Calculated properties

Within transition-state theory on optB88-vdW//r²SCAN+rVV10 (no better than guessing on published processes), the initial uptake of MoCl5 with no inhibitor on bare Mo(110) versus α-cristobalite SiO2(101) with 4.9 OCH3 per nm² (under 10 Pa of precursor) (remark: r2SCAN+rVV10 missed its lab check on sticking probabilities; first steps on ideal surfaces, not a film's selectivity; the limits are for a further step that takes 1 s or no time; this approach missed its lab check on selectivity; uptake on Mo(110) may be too high; uptake on methoxylated cristobalite may be too low) is found to have a lower limit of log10 of the uptake rate on Mo(110) over that on methoxylated cristobalite (250 °C) of 10.6, a lower limit of log10 of the uptake rate on Mo(110) over that on methoxylated cristobalite (400 °C) of 9.6, a lower limit of log10 of the uptake rate on Mo(110) over that on methoxylated cristobalite (550 °C) of 8.9, a upper limit of log10 of the uptake rate on Mo(110) over that on methoxylated cristobalite (250 °C) of 29.3, a upper limit of log10 of the uptake rate on Mo(110) over that on methoxylated cristobalite (400 °C) of 27.0 and a upper limit of log10 of the uptake rate on Mo(110) over that on methoxylated cristobalite (550 °C) of 25.6.